crystal & space group & case & theory & remark & result \\
\hline
pyroxene-type BiGaO$_3$(001) surface & - & 14.9 Å film & r²SCAN+SOC & - & electron affinity (EA) 3.01 eV \\
tetragonal Ru$_3$CuAl$_4$ & P4/mmm & neutral missing Ru atom (site 1 of 3), 32-atom cell, from the pure elements & r²SCAN & - & defect formation energy 1.47 eV \\
hexagonal HfNiGe(10$\bar{1}$0) surface & P6$_3$mc & 7.0 Å film & GGA-PBEsol & - & work function Φ 4.88 eV \\
monoclinic RbScCr$_2$O$_8$ & C2/m & neutral interstitial Li, 36-atom cell, from the pure elements & r²SCAN+rVV10 & doubtful: it includes the strain energy of another functional's geometry & defect formation energy -2.25 eV \\
cubic Sr$_2$AlNbO$_6$ & Fm$\bar{3}$m & - & GGA-PBEsol & - & calculated maximum gap around the Fermi energy 3.054 eV; calculated occupied-unoccupied gap 3.054 eV \\
orthorhombic CoTeBr & Pmmn & ultrathin sheet, 1 layer & PBEsol+SOC & - & magnetic moment 0.00 Bohr magnetons per atom \\
Ag7Al & Fm-3m & Si substituting for Al, 1 in 4 & HISS & - & average DOS within approximately ±0.4 eV of the Fermi level 0.190 states/eV per atom \\
cubic Mn$_{13}$Si$_3$ & Pm$\bar{3}$m & substitutional Mg impurity at the Mn site (site 2 of 4), 1 in 26 & r²SCAN & doubtful: the cells may be in different spin or electronic states, so their differences needn't come from the stated change & energy of substitution 0.75 eV \\
monoclinic InGa$_4$AlSb$_6$ & P2 & neutral missing Sb atom (next to 1 Al, 2 Ga and 1 In), 24-atom cell, from the pure elements & GGA-PBEsol & doubtful: the k-mesh, or the interpolation on it, may be too coarse & defect formation energy 2.21 eV \\
orthorhombic B$_5$N$_4$P & Imm2 & substitutional Si impurity at the N site (site 2 of 2), 1 in 20 & r²SCAN+D3(BJ) & doubtful: it includes the strain energy of another functional's geometry & energy of substitution 7.86 eV \\
tetragonal NaMg$_2$AlS$_4$(100) surface & I$\bar{4}$2m & 15.0 Å film & HISS & - & calculated electronic band gap 3.58 eV \\
hexagonal Sr$_2$NiCuAs$_2$ & P$\bar{6}$m2 & neutral missing As atom (next to 3 Ni), 24-atom cell & HSE12s & doubtful & average DOS within approximately ±0.4 eV of the Fermi level 0.244 states/eV per atom \\